## (C2H6)(CH4)(HCl)2(PCl2F) [#2], (301) slab
r²SCAN+rVV10 results
surface energy per unit area: 0.1 J m⁻²

## BaPt2Au [R-3m], (10-17) surface
DFT-PBEsol results
surface energy per unit area: 1.0 J m⁻²

## K6AlAs2 [#72], (110) slab
DFT-r2SCAN results
surface energy per unit area: 0.2 J m⁻²

## CsNaY3(O2)F9 [Ama2], (010) surface
r²SCAN+rVV10 results
surface energy per unit area: 0.8 J m⁻²